Simulation summary

WC gives a Vac_Pt[0] center (5-fold site) in Ca2TaPt3Ge4 (calcium tantalum platinum germanide) [P-4m2] (30-atom cell, from the pure elements) (remark: doubtful: it includes the strain energy of another functional's geometry) a formation energy of 1.6 eV.
PBEsol predicts that a Vac_Co[0] center in Nb-Co-Pt compound Nb2CoPt [P4/mmm] (32-atom cell, from the pure elements) has a formation energy of 2.4 eV.
r2SCAN predicts that a Sb_Au[0] center in AuAgSb (gold silver antimonide) [F-43m] (24-atom cell, from the pure elements) has a formation energy of 1.3 eV.
PBEsol gives a Vac_La[0] center in La2Ir3RhGe4 (lanthanum iridium rhodium germanide) [P-4m2] (30-atom cell, from the pure elements) a formation energy of 4.7 eV.